Simulation summary

Task: estimate the r2SCAN result for Re2MoS5Se in Cm.
Answer: hole conductivity effective mass (directional harmonic mean) 1.614 m_0

Q: What does OFR2 give for In2AlGaS4 in #8?
A: The hole conductivity effective mass (directional harmonic mean) is 0.496 m_0 and the alloy formation enthalpy from the Ima2 parent compounds InAlS2 and InGaS2 is 1.803 meV atom⁻¹.

Task: estimate the r2SCAN+D3(BJ) result for Na2HOCl in P4mm (remark: doubtful).
Answer: hole conductivity effective mass (directional harmonic mean) 1.979 m_0

Task: estimate the PBEsol result for LiBC4As4 in #215.
Answer: hole conductivity effective mass (directional harmonic mean) 2.238 m_0

Task: estimate the LAK result for LuAlWO6 in #149.
Answer: hole conductivity effective mass (directional harmonic mean) 1.722 m_0

Q: What does SCAN+rVV10 give for ZnSnTeO6 in #149 (remark: doubtful)?
A: The hole conductivity effective mass (directional harmonic mean) is 3.753 m_0.

Q: What does LDA give for Pb4Br4ICl3 in #8 (remark: doubtful)?
A: The hole conductivity effective mass (directional harmonic mean) is 1.737 m_0.

Q: What does LDA give for In2Al2AsSb3 in P-4m2?
A: The hole conductivity effective mass (directional harmonic mean) is 0.080 m_0.

Task: estimate the r2SCAN result for Ca2MoSeO8 in I-4 (remark: doubtful).
Answer: hole conductivity effective mass (directional harmonic mean) 3.970 m_0

Q: What does TM give for Ba2SrTeS2 in #8?
A: The hole conductivity effective mass (directional harmonic mean) is 0.530 m_0.

Task: estimate the r2SCAN result for ScInN2 in #59.
Answer: hole conductivity effective mass (directional harmonic mean) 0.593 m_0

Q: What does r2SCAN give for Ga2Al2As3Sb in #35?
A: The hole conductivity effective mass (directional harmonic mean) is 0.172 m_0.

Q: What does r2SCAN+rVV10 give for CuBi2F8 in #12 (remark: doubtful)?
A: The hole conductivity effective mass (directional harmonic mean) is 4.002 m_0.

Task: estimate the LDA result for Tl2LiIrCl6 in #87.
Answer: hole conductivity effective mass (directional harmonic mean) 1.530 m_0

Q: What does vdW-DF3-opt2 give for KTlHfF6 in P312 (remark: doubtful)?
A: The hole conductivity effective mass (directional harmonic mean) is 5.045 m_0.

Task: estimate the WC result for potassium azide in #166.
Answer: hole conductivity effective mass (directional harmonic mean) 2.140 m_0, G_VRH 4.52 GPa, isotropic Young's modulus in the Voigt–Reuss–Hill (VRH) scheme 12.52 GPa, c11 21.90 GPa and c12 10.68 GPa